When a cubic iridium(110) contact to tetragonal tin dioxide (110), lattice match 2 is calculated with r2SCAN+rVV10 with HSE06 band edges (remark: this method failed a lab check: a barrier's change between two metals on one substrate), the barrier height ΦBn is 0.0144 eV and the barrier height ΦBp is 2.84 eV.
We ran r2SCAN+rVV10 on a cubic gallium nitride (110)/cubic iron monosilicide (110) stack and found that its ideal work of separation is 3.10 J/m², its minimum distance across the interface d_min is 1.74 Å and its interface dipole barrier is -1.02 eV.
When a hexagonal cadmium selenide (10-10)/cubic lanthanum phosphide (100) stack is calculated with r2SCAN+rVV10, the ideal work of separation is 0.726 J/m², the minimum distance across the interface d_min is 2.59 Å and the interface dipole barrier is 1.28 eV.
We ran r2SCAN+rVV10 on a tetragonal magnesium fluoride (100)/tetragonal iron(II) fluoride (001) stack, lattice match 2 and found that its ideal work of separation is 0.880 J/m², its minimum distance across the interface d_min is 1.93 Å and its interface dipole barrier is 2.10 eV.
When Imm2 Cu2SnTe3(101) on P42/nmc HfO2(101), fit 2 is calculated with r2SCAN+rVV10 (remark: this method failed a lab check: work of separation), the ideal work of separation is 0.644 J/m².
We ran r2SCAN+rVV10 on a rhombohedral sodium nitrate (10-14)/cubic strontium oxide (100) stack and found that its ideal work of separation is 0.341 J/m², its minimum distance across the interface d_min is 2.43 Å and its interface dipole barrier is 0.0654 eV.
When iridium(111)/ML bismuth telluride is calculated with r2SCAN+rVV10, the unrelaxed work of adhesion is 1.33 J/m², the interface distance d is 2.43 Å, the contact work function is 5.64 eV and the vacuum level (VL) shift due to the added sheet is -1.03 eV.
When antimony(01-12)/ML tin monosulfide is calculated with r2SCAN+rVV10, the unrelaxed work of adhesion is 0.424 J/m², the interface distance d is 3.32 Å, the contact work function is 4.23 eV and the vacuum level (VL) shift due to the added sheet is -0.138 eV.
We ran r2SCAN+rVV10 on a cubic iridium(111)/trigonal SrMg2N2(10-11) stack, lattice match 3 (remark: this method failed a lab check: work of separation) and found that its ideal work of separation is 1.64 J/m².
When Pm-3m RbAu(110) on F-43m InP(110) is calculated with r2SCAN+rVV10 with HSE06 band edges, the VBM of RbAu relative to InP is 0.676 eV and the CBM of RbAu relative to InP is -0.526 eV.
When nickel germanide on top of Ga2AsSb(001) is calculated with r2SCAN with HSE06 band edges (remark: this method failed a lab check: a barrier's change between two contacts on one III–V crystal; this method failed a lab check: a barrier's change between two nitrides or other such compounds on Si or Ge), the barrier height ΦBn is 0.142 eV and the barrier height ΦBp is 0.270 eV.
We ran a fit to the RPA's screening (on r2SCAN's bands) on ZnSc2O4 (space group No. 62) and found that its range-separation parameter μ is 1.42 Å⁻¹.
When the zirconia/W3Pd interface is calculated with r2SCAN (remark: a learned potential made the glass; this method failed a lab check: effective work function on HfO₂), the EWF is 4.11 eV.
When P-4m2 CdZnTe2(100) [zincblende (110)] on Pm-3m Sr3BiN(110) is calculated with r2SCAN+rVV10 with HSE06 band edges, the VBM of CdZnTe2 relative to Sr3BiN is -1.39 eV and the CBM of CdZnTe2 relative to Sr3BiN is -0.582 eV.
When ytterbium on top of indium phosphide (001) is calculated with r2SCAN with HSE06 band edges (remark: this method failed a lab check: a barrier's change between two contacts on one III–V crystal; this method failed a lab check: a barrier's change between two nitrides or other such compounds on Si or Ge), the barrier height ΦBn is 0.144 eV and the barrier height ΦBp is 1.19 eV.
When the anti-K2NiF4-type Ca4P2O(001)/cubic strontium fluoride (110) heterojunction, lattice match 2 is calculated with r2SCAN+rVV10 with HSE06 band edges, the VBM of Ca4P2O relative to SrF2 is 6.34 eV and the CBM of Ca4P2O relative to SrF2 is -0.691 eV.
When the monoclinic SrBi2O4(100)/hexagonal boron nitride (0001) heterojunction is calculated with r2SCAN+rVV10 with HSE06 band edges, the VBM of SrBi2O4 relative to BN is 1.32 eV and the CBM of SrBi2O4 relative to BN is -0.662 eV.
When a face-centered cubic aluminum(111) contact to tetragonal tribarium silicate (001), lattice match 3 is calculated with r2SCAN+rVV10 with HSE06 band edges (remark: this method failed a lab check: a barrier's change between two metals on one substrate), the barrier height ΦBn is 1.99 eV and the barrier height ΦBp is 2.95 eV.
We ran r2SCAN+rVV10 with HSE06 band edges on a CuAu-I-type platinum manganese (110) contact to orthorhombic Ba2ZnSb2(011) (remark: this method failed a lab check: a barrier's change between two metals on one substrate) and found that its barrier height ΦBn is 0.0978 eV and its barrier height ΦBp is 0.517 eV.
We ran r2SCAN+rVV10 with HSE06 band edges on a L12-ordered CuAu3(100) contact to cubic zinc telluride (100) (remark: this method failed a lab check: a barrier's change between two metals on one substrate) and found that its barrier height ΦBn is 1.55 eV and its barrier height ΦBp is 0.480 eV.
When a hexagonal LaZn5(10-10)/rhombohedral NaErS2(10-14) stack is calculated with r2SCAN+rVV10 (remark: this method failed a lab check: work of separation), the ideal work of separation is 1.04 J/m².
We ran r2SCAN+rVV10 with HSE06 band edges on P6/mmm SrAg5(0001) on F-43m BAs(111)B (remark: this method failed a lab check: a barrier's change between two metals on one substrate) and found that its barrier height ΦBn is 1.35 eV and its barrier height ΦBp is 0.408 eV.
We ran r2SCAN+rVV10 on a tetragonal CdZnTe2(100) [zincblende (110)]/hexagonal boron nitride (0001) stack and found that its ideal work of separation is 0.225 J/m², its minimum distance across the interface d_min is 3.54 Å and its interface dipole barrier is 0.234 eV.
We ran r2SCAN+rVV10 with HSE06 band edges on a body-centered cubic tantalum(110) contact to monoclinic AlGa3N4(010) [wurtzite (11-20)] (remark: this method failed a lab check: a barrier's change between two metals on one substrate) and found that its barrier height ΦBn is 1.12 eV and its barrier height ΦBp is 2.61 eV.
We ran r2SCAN on the B0.7Ge0.3O1.65/4H-SiC interface (remark: a learned potential made the glass) and found that its insulator density is 2.29 g/cm^3 and its insulator ε∞ is 2.13.
When Fm-3m Au(111) on I4/mmm Dy2O2Te(103) is calculated with r2SCAN+rVV10 (remark: this method failed a lab check: work of separation), the ideal work of separation is 1.18 J/m².
We ran r2SCAN+rVV10 with HSE06 band edges on the orthorhombic BaCu2S2(100)/cubic silicon(111) heterojunction, lattice match 3 and found that its VBM of BaCu2S2 relative to Si is -0.271 eV and its CBM of BaCu2S2 relative to Si is 0.645 eV.
We ran r2SCAN+rVV10 on a 3C-Ag(110)/tetragonal scandium vanadate (101) stack (remark: this method failed a lab check: work of separation) and found that its ideal work of separation is 0.696 J/m².
When a tetragonal diplatinum silicide (101)/tetragonal TiAlN2(001) [rock salt (100)] stack is calculated with r2SCAN+rVV10, the ideal work of separation is 2.50 J/m², the minimum distance across the interface d_min is 2.20 Å and the work function of Pt2Si minus that of TiAlN2 is 3.42 eV.
When the orthorhombic lanthanum yttrium oxide (100)/cubic platinum diphosphide (110) heterojunction is calculated with r2SCAN+rVV10 with HSE06 band edges, the VBM of LaYO3 relative to PtP2 is -2.11 eV and the CBM of LaYO3 relative to PtP2 is 2.48 eV.
When the arsenene/bismuth telluride vdW heterojunction is calculated with r2SCAN+rVV10, the interlayer binding energy is 13.3 meV/Å^2, the interlayer separation is 3.57 Å and the interfacial dipole step ΔV is 0.00239 eV.
When Pm-3m ScPt3(100) on Fm-3m CaS(100), fit 2 is calculated with r2SCAN+rVV10 with HSE06 band edges (remark: this method failed a lab check: a barrier's change between two metals on one substrate), the barrier height ΦBn is 1.29 eV and the barrier height ΦBp is 2.10 eV.